First-principles data

We ran r2SCAN+rVV10 on U3Bi4 (space group I-43d) and found that its nearest neighbours (U–Bi) is 3.23 Å.